Simulation summary

## AgInSi<sub>2</sub>As<sub>4</sub> [I-4, #82], neutral V<sub>Ag</sub> center, silver chemical potential at its upper limit
r2SCAN+rVV10 results
formation energy: 0.50 eV

## YIn5(BO3)6 [P-3], neutral O vacancy, O-rich
r²SCAN results
formation energy: 5.91 eV

## Ni3V2O8 [Cmce], neutral O vacancy, O-rich
r2SCAN+U results
formation energy: 4.98 eV

## LiIn<sub>5</sub>Se<sub>8</sub> [P4<sub>3</sub>32, #212], neutral V<sub>In</sub> center, indium chemical potential at its upper limit
r2SCAN+rVV10 results
formation energy: 3.69 eV

## FeNiPt [Cmmm, #65], neutral V<sub>Fe</sub> center, iron chemical potential at its upper limit
r²SCAN results
formation energy: 1.33 eV

## antifluorite dipotassium oxide, neutral V<sub>K</sub> center, potassium chemical potential at its upper limit
r2SCAN+rVV10 results
formation energy: 1.99 eV

## Ti<sub>3</sub>O<sub>3</sub>N<sub>2</sub> [Cmcm, #63], neutral V<sub>Ti</sub> center, titanium chemical potential at its upper limit
r²SCAN results
formation energy: 8.72 eV

## TlTiTaO<sub>6</sub> [P2<sub>1</sub>/c, #14], neutral V<sub>O</sub> center, oxygen chemical potential at its upper limit
r2SCAN+U results
formation energy: 2.71 eV

## Ba<sub>3</sub>Ir<sub>2</sub>Ga<sub>3</sub> [Cmcm, #63], neutral V<sub>Ga</sub> center, gallium chemical potential at its upper limit
r²SCAN results
formation energy: 1.48 eV

## pyrochlore neodymium iridate, neutral V<sub>O</sub> center, oxygen chemical potential at its upper limit
r²SCAN results
formation energy: 4.18 eV

## ScNiP [Pnma, #62], neutral V<sub>Ni</sub> center, nickel chemical potential at its upper limit
r²SCAN results
formation energy: 1.07 eV

## Sc<sub>2</sub>SiSe [Cmcm, #63], neutral V<sub>Se</sub> center, selenium chemical potential at its upper limit
r²SCAN results
formation energy: 4.37 eV

## CuGa<sub>3</sub>Se<sub>5</sub> [P1, #1], neutral V<sub>Cu</sub> center, copper chemical potential at its upper limit
r2SCAN+rVV10 results
formation energy: 0.78 eV

## Sr<sub>9</sub>Sb<sub>2</sub>Te<sub>6</sub> [P-4m2, #115], neutral V<sub>Te</sub> center, tellurium chemical potential at its upper limit
r2SCAN+rVV10 results
formation energy: 4.52 eV

## PbBe<sub>3</sub>Al<sub>2</sub>O<sub>7</sub> [P6<sub>3</sub>mc, #186], neutral V<sub>O</sub> center, oxygen chemical potential at its upper limit
r²SCAN results
formation energy: 6.62 eV

## Ca<sub>2</sub>CuAlAs<sub>2</sub>Se [P2/m, #10], neutral V<sub>Se</sub> center, selenium chemical potential at its upper limit
r²SCAN results
formation energy: 5.02 eV

## Sr2MgCdAs2Se [P2/m], neutral Se vacancy, Se-rich
r²SCAN results
formation energy: 5.09 eV

## LaGaTe<sub>2</sub> [P2<sub>1</sub>/m, #11], neutral V<sub>Te</sub> center, tellurium chemical potential at its upper limit
r²SCAN results
formation energy: 2.98 eV

## Hg<sub>2</sub>Cd<sub>3</sub>SeS<sub>4</sub> [I-4m2, #119], neutral V<sub>S</sub> center, sulfur chemical potential at its upper limit
r2SCAN+rVV10 results
formation energy: 1.75 eV

## Al3RuO6 [R3], neutral O vacancy, O-rich
r²SCAN results
formation energy: 5.44 eV

## Li<sub>5</sub>CoN<sub>3</sub> [C2/m, #12], neutral V<sub>N</sub> center, nitrogen chemical potential at its upper limit
r²SCAN results
formation energy: 0.91 eV

## YAgTe<sub>2</sub> [P-42<sub>1</sub>m, #113], neutral V<sub>Ag</sub> center, silver chemical potential at its upper limit
r²SCAN results
formation energy: 0.53 eV

## MgAl2SnO6 [R3], neutral O vacancy, O-rich
r²SCAN results
formation energy: 4.62 eV

## HfNiPd2 [P63/mmc], neutral Ni vacancy, Ni-rich
r²SCAN results
formation energy: 1.66 eV

## K<sub>4</sub>HgCdTe<sub>2</sub> [R-3m, #166], neutral V<sub>Te</sub> center, tellurium chemical potential at its upper limit
r2SCAN+rVV10 results
formation energy: 3.58 eV

## LiVO<sub>3</sub> (lithium metavanadate) [P2<sub>1</sub>/c, #14], neutral v<sub>O</sub> center, oxygen chemical potential at its upper limit
r2SCAN+U results
formation energy: 2.77 eV

## HfTa<sub>2</sub>N [P4/nmm, #129], neutral V<sub>N</sub> center, nitrogen chemical potential at its upper limit
r²SCAN results
formation energy: 3.43 eV

## Mn<sub>15</sub>FeV<sub>4</sub>N<sub>20</sub> [P4/m, #83], neutral v<sub>N</sub> center, nitrogen chemical potential at its upper limit
r²SCAN results
formation energy: 0.40 eV

## Ba<sub>4</sub>Mo<sub>3</sub>S<sub>7</sub> [Fm-3m, #225], neutral V<sub>S</sub> center, sulfur chemical potential at its upper limit
r²SCAN results
formation energy: 4.12 eV

## Ba13Ta16O48 [P4/mmm], neutral O vacancy, O-rich
r²SCAN results
formation energy: 6.93 eV

## Y<sub>5</sub>Zr<sub>3</sub>N<sub>8</sub> [R-3m, #166], neutral V<sub>N</sub> center, nitrogen chemical potential at its upper limit
r²SCAN results
formation energy: 4.22 eV

## BiAsS<sub>4</sub> [P4/n, #85], neutral V<sub>S</sub> center, sulfur chemical potential at its upper limit
HSE06+D3 results
formation energy: 0.09 eV